{"compound": "a-InGaZnO (In:Ga:Zn = 10:1:1)", "system": "O atom (neighbours In at 2.04 Å (which has 4 O), In at 2.07 Å (5 O), In at 2.15 Å (5 O); 2.58 Å from the defect) at an O vacancy holding one H (charge +1; as H on metal; the missing O was bonded to 3 In; nearest metals In at 2.0 Å, In at 2.3 Å, In at 2.4 Å, In at 3.1 Å and In at 3.6 Å)", "method": "r²SCAN", "remark": "not checked against measurements; a learned potential made the glass; without the cell's charged background, about 0.2 eV higher per unit of positive charge; with the core hole its sign may differ", "O 1s binding energy shift in the initial-state approximation, relative to the O mean in the pristine film [eV]": 0.41, "initial-state contribution to the O 1s binding energy shift, referenced to the same atom with no defect present [eV]": 0.31}